First-principles data

According to r2SCAN+SOC, Cr2Ni9Zn in P4/mmm has a MAE density of 0.55 MJ/m³, an E$_{MAE}$ of 0.15 meV per magnetic atom, an anisotropy field of 5.9 T, a hardness parameter κ of 3.52 and an upper limit of the energy product of 11 kJ/m³.
At the r2SCAN+SOC level, tetragonal Fe$_{5}$Zn$_{2}$Al in I4/mmm shows a MAE density of -1.05 MJ/m³ and an E$_{MAE}$ of -0.13 meV per magnetic atom.